Simulation summary

an adlayer of AlCl on Al/Ni-terminated NiAl(110), 0.94 nm² cell by rev-vdW-DF2 -> work function (8.5 per nm²) 4.87 eV, mean Bader charge per adsorbate (8.5 per nm²) 0.81 e, work function (9.6 per nm²) 4.91 eV, mean Bader charge per adsorbate (9.6 per nm²) 0.73 e, work function (10.7 per nm²) 5.13 eV, mean Bader charge per adsorbate (10.7 per nm²) 0.71 e
Ge(100)-(2×1), SH + H on every dimer, non-alternating (all SH on the same side of the dimer row), reaction S-H* + SiMe3(NMe2) → S-SiMe3* + HNMe2 (first ligand exchange), surface cell area 1.28 nm² by RPBE//r2SCAN+rVV10 (remark: r2SCAN+rVV10 missed its lab check on barriers; a barrierless path may exist; a lower path may exist; the saddle covers only part of the step) -> activation barrier (from an intermediate) 0.92 eV, transition-state energy (relative to the separated reactants) 1.13 eV, reverse barrier (from the adsorbed products) 1.18 eV, overall barrier (largest rise from any state to a later one, desorption included) 1.13 eV